DFT results

| compound | symmetry | method | result |
|---|---|---|---|
| CsLiAu2Te2 | Cccm, no. 66 | r²SCAN with spin-orbit coupling | Eg (r2SCAN+SOC) 1.65 eV |
| CaFe2PdO5 | P4/mbm, no. 127 | r²SCAN | calculated bandgap energy 1.06 eV |
| EuAl2Te4 | I422, no. 97 | GGA-PBE | volume per atom 33.1 Å^3/atom |
| K2V4F13 | I4/mmm, no. 139 | r²SCAN | volume per atom 13.1 Å^3/atom |